Al2SiO5 in Pmmn; DFT-r2SCAN; mean linear thermal expansion at 300 K in the full quasi-harmonic approximation by r2SCAN 5.1 10⁻⁶/K; share of the positive part of the expansion at 300 K that modes with a negative Grüneisen parameter cancel, by r2SCAN 0.00 %; lowest thermal expansion in any direction at 300 K by r2SCAN 4.5 10⁻⁶/K; highest thermal expansion in any direction at 300 K by r2SCAN 5.6 10⁻⁶/K [lab value: Al2SiO5 (sillimanite, Pnma): linear thermal expansion coefficient = 5 10⁻⁶/K (mean value up to 1200 C)]
Bi8Sm13Na19O40 in P1; r2SCAN+rVV10; mean linear thermal expansion at 300 K in the full quasi-harmonic approximation by r2SCAN 5.8 10⁻⁶/K; share of the positive part of the expansion at 300 K that modes with a negative Grüneisen parameter cancel, by r2SCAN 19 %
Zn2Re6Zr3Hf in P3m1; DFT-r2SCAN; mean linear thermal expansion at 300 K in the full quasi-harmonic approximation by r2SCAN 5.9 10⁻⁶/K; share of the positive part of the expansion at 300 K that modes with a negative Grüneisen parameter cancel, by r2SCAN 0.00 %
V3NaO6 in P63/m; DFT-r2SCAN; mean linear thermal expansion at 300 K in the full quasi-harmonic approximation by r2SCAN 10.5 10⁻⁶/K; share of the positive part of the expansion at 300 K that modes with a negative Grüneisen parameter cancel, by r2SCAN 0.00 %
Tc3Li6N6HF2 in P63/mcm; DFT-r2SCAN; mean linear thermal expansion at 300 K in the full quasi-harmonic approximation by r2SCAN 13.2 10⁻⁶/K; share of the positive part of the expansion at 300 K that modes with a negative Grüneisen parameter cancel, by r2SCAN 0.00 %; lowest thermal expansion in any direction at 300 K by r2SCAN 8.4 10⁻⁶/K; highest thermal expansion in any direction at 300 K by r2SCAN 20.8 10⁻⁶/K
MgAu3Al5 in Imm2; DFT-r2SCAN; mean linear thermal expansion at 300 K in the full quasi-harmonic approximation by r2SCAN 12.1 10⁻⁶/K; share of the positive part of the expansion at 300 K that modes with a negative Grüneisen parameter cancel, by r2SCAN 0.00 %
Cr7Lu2N9 in R-3; DFT-r2SCAN; mean linear thermal expansion at 300 K in the full quasi-harmonic approximation by r2SCAN 6.3 10⁻⁶/K; share of the positive part of the expansion at 300 K that modes with a negative Grüneisen parameter cancel, by r2SCAN 0.00 %
LuZn11 in Pm-3m; DFT-r2SCAN; mean linear thermal expansion at 300 K in the full quasi-harmonic approximation by r2SCAN 19.9 10⁻⁶/K; share of the positive part of the expansion at 300 K that modes with a negative Grüneisen parameter cancel, by r2SCAN 1 %
BiTlO4 in P21/c; DFT-r2SCAN; mean linear thermal expansion at 300 K in the full quasi-harmonic approximation by r2SCAN 4.4 10⁻⁶/K; share of the positive part of the expansion at 300 K that modes with a negative Grüneisen parameter cancel, by r2SCAN 25 %
TiGeO4 in Cmmm; DFT-r2SCAN; mean linear thermal expansion at 300 K in the full quasi-harmonic approximation by r2SCAN 6.6 10⁻⁶/K; share of the positive part of the expansion at 300 K that modes with a negative Grüneisen parameter cancel, by r2SCAN 2 %
Ruddlesden-Popper ZrBa2O4; DFT-r2SCAN; mean linear thermal expansion at 300 K in the full quasi-harmonic approximation by r2SCAN 10.6 10⁻⁶/K; share of the positive part of the expansion at 300 K that modes with a negative Grüneisen parameter cancel, by r2SCAN 0.00 %; lowest thermal expansion in any direction at 300 K by r2SCAN 9.0 10⁻⁶/K; highest thermal expansion in any direction at 300 K by r2SCAN 11.8 10⁻⁶/K
Bi3CoSr8N3 in P4/mmm; r2SCAN+rVV10; mean linear thermal expansion at 300 K in the full quasi-harmonic approximation by r2SCAN 14.2 10⁻⁶/K; share of the positive part of the expansion at 300 K that modes with a negative Grüneisen parameter cancel, by r2SCAN 0.00 %
Th3Ga2S2 in R-3m; DFT-r2SCAN; mean linear thermal expansion at 300 K in the full quasi-harmonic approximation by r2SCAN 10.3 10⁻⁶/K; share of the positive part of the expansion at 300 K that modes with a negative Grüneisen parameter cancel, by r2SCAN 0.00 %
Re4OsC in Pmm2; DFT-r2SCAN; mean linear thermal expansion at 300 K in the full quasi-harmonic approximation by r2SCAN 4.8 10⁻⁶/K; share of the positive part of the expansion at 300 K that modes with a negative Grüneisen parameter cancel, by r2SCAN 0.00 %
Be2ZnSi3N6 in Cm; DFT-r2SCAN; mean linear thermal expansion at 300 K in the full quasi-harmonic approximation by r2SCAN 4.1 10⁻⁶/K; share of the positive part of the expansion at 300 K that modes with a negative Grüneisen parameter cancel, by r2SCAN 0.00 %
Mo4Co3Si5 in Amm2; DFT-r2SCAN; mean linear thermal expansion at 300 K in the full quasi-harmonic approximation by r2SCAN 8.2 10⁻⁶/K; share of the positive part of the expansion at 300 K that modes with a negative Grüneisen parameter cancel, by r2SCAN 0.00 %
AlNbTi4 in P21/m; DFT-r2SCAN; mean linear thermal expansion at 300 K in the full quasi-harmonic approximation by r2SCAN 8.3 10⁻⁶/K; share of the positive part of the expansion at 300 K that modes with a negative Grüneisen parameter cancel, by r2SCAN 0.00 %